crystal; symmetry; system; functional; local magnetic moment on H [Bohr magnetons]
Co; No. 225; adsorbed H* on the (111) facet, unreconstructed stepped (332) surface, 11.3 Å wide terraces, close-packed B steps with triangular microfacets, H adsorbed in fcc hollows at the terrace center every 7.3 Å parallel to the step, each bound to 3 terrace Co; r2SCAN+rVV10 on rescaled PBEsol geometries; 0.0